Simulation summary

Compound & Space group & Case & Method & V/N [Å^3/atom] \\
\hline
Ge4MgSSe4 & R3m & - & r2SCAN meta-GGA & 23 \\
CaYSe$_{2}$ & No. 123 & - & MACE-MPA-0 (machine-learned potential) & 25 \\
Pt$_{3}$Al & No. 140 & - & HSE06 hybrid DFT & 15 \\
Al$_{4}$PAs$_{2}$Sb & No. 111 & - & PET-OMAD-S (machine-learned potential) & 24 \\
Li$_{2}$GeMoN$_{4}$ & No. 82 & +1% biaxial strain in the (001) plane & r2SCAN meta-GGA & 12 \\
Ba2Sr2Zn4Si3Ge & I4mm & - & GAM & 25 \\
HfIn2Al & I-4m2 & - & r2SCAN meta-GGA & 20 \\
Ba$_{2}$HgTe$_{2}$F$_{2}$ & No. 115 & - & r2SCAN meta-GGA & 28 \\